Simulation summary

1. (110) Ti$_3$CuZn$_2$ surface (P4/mmm), 3.9 Å slab: r2SCAN+D3(BJ) specific surface energy 2.2 J/m2
2. Ti4C3O (Pm-3m): PBEsol transverse sound velocity v$_t$ of the polycrystalline aggregate 6.196 km/s, elastic Debye temperature θ$_D$ 953.2 K
3. (100) RuIr$_3$Co surface (C2/m), 9.7 Å slab: vdW-DF2 calculated electronic band gap 0.0 eV
4. ScAl$_2$GaO$_6$ (R3): HSE06 calculated largest gap near E$_F$ 6.576 eV, calculated energy of the lowest unoccupied state relative to the highest occupied state 6.576 eV
5. AsNbO$_4$ (P$\bar{1}$), two-dimensional crystal, layer number N = 1: rVV10 CBM depth below vacuum 3.6 eV
6. (11$\bar{2}$0) Li$_2$Ba$_2$SbBi surface (P$\bar{6}$m2), 9.8 Å slab: TASK CBM depth below vacuum 1.1 eV
7. Cd4HgSe2Te3 (Cm), As substituting for Te (site 2 of 3), 1 in 9: LDA (remark: doubtful) net spin magnetic moment per cell 0.495 Bohr magnetons, largest atomic spin magnetic moment 0.049 Bohr magnetons
8. ordered GaP$_{0.5}$As$_{0.25}$Sb$_{0.25}$ (P222$_1$), C substituting for P (C$_{P}$) (site 1 of 2), 1 in every 8 substituted: r2SCAN+D3(BJ)-ATM calculated largest gap near E$_F$ 0.641 eV, calculated energy of the lowest unoccupied state relative to the highest occupied state 0.000 eV
9. (010) sigma-nickel pyrophosphate surface, 4.9 Å slab: HSE06 (remark: not the ground state) mean nearest-neighbour distance 1.616 angstrom, height difference between the highest and lowest nuclei in the film 3.909 angstrom, minimum interatomic distance 1.513 angstrom
10. (110) RuPt$_3$ surface (P4/mmm), 3.9 Å slab: PBEsol (remark: doubtful) density of states N(E) averaged over approximately E$_F$ ± 0.2 eV 1.194 states/eV per atom
11. Ir$_4$Zn$_5$, film, in (110) orientation,, thickness ≈ 11 Å, indexed as {100} in the underlying cubic cell, Ga substituted for the outermost Zn: PBEsol density of states N(E) averaged over approximately E$_F$ ± 0.2 eV 0.687 states/eV per atom
12. (10$\bar{1}$0) LaPt$_4$Zn$_2$Al surface (R$\bar{3}$m), 6.2 Å slab: HSE06 (remark: doubtful: it includes the strain energy of another functional's geometry) specific surface energy 1.4 J/m2
13. NaRhS2 (P-3m1), (10-10) surface, 9.3 Å film: WC (remark: doubtful: it includes the strain energy of another functional's geometry) specific surface energy 0.8 J/m2
14. nickel perrhenate (NiRe$_2$O$_8$) (P$\bar{3}$m1): r2SCAN+rVV10 largest atomic spin magnetic moment 1.707 Bohr magnetons
15. Ba2AlTaO6 (Fm-3m), neutral Ta-on-Al antisite, 40-atom cell: HSE06 calculated largest gap near E$_F$ 3.796 eV, calculated energy of the lowest unoccupied state relative to the highest occupied state 0.000 eV
16. Zr2RuPd (P4/mmm), neutral Ru-on-Zr antisite, 32-atom cell, from the pure elements: PBEsol formation energy 1.1 eV
17. (100) Ti$_2$VO$_6$ surface (Pnnm), 9.3 Å slab: HSE06 CBM depth below vacuum 4.4 eV
18. Ca$_4$BiTe$_2$Br (I4/mmm): LDA calculated largest gap near E$_F$ 0.879 eV, calculated energy of the lowest unoccupied state relative to the highest occupied state 0.879 eV
19. (10$\bar{1}$0) Pb$_3$Se$_2$Te surface (P$\bar{3}$m1), 11.4 Å slab: r2SCAN specific surface energy 0.4 J/m2
20. La$_2$YO$_3$ (P$\bar{3}$m1), neutral La vacancy (V$_{La}$), 24-atom supercell: r2SCAN mean radial shift ⟨Δr⟩ of the defect's first neighbours (negative if inward) 0.054 angstrom, maximum atomic displacement in the host lattice 0.085 angstrom
21. (100) Y$_2$Pd$_2$In surface (P4/mbm), 7.7 Å slab: PBEsol WF 3.2 eV
22. LaSc$_2$NO$_2$ (P$\bar{3}$m1), neutral La vacancy (V$_{La}$), 54-atom supercell: r2SCAN+SOC density of states N(E) averaged over approximately E$_F$ ± 0.4 eV 0.243 states/eV per atom
23. Co8N (Fm-3m), (111) surface, 8.2 Å film: HSE06 (remark: doubtful: it includes the strain energy of another functional's geometry) specific surface energy 1.8 J/m2
24. Pd$_7$Ag (Fm$\bar{3}$m), neutral Ag on the Pd site (Ag$_{Pd}$) (next to 2 Ag and 10 Pd), supercell of 32 atoms, under palladium-rich conditions: MS1 (remark: doubtful: it includes the strain energy of another functional's geometry) formation energy -0.1 eV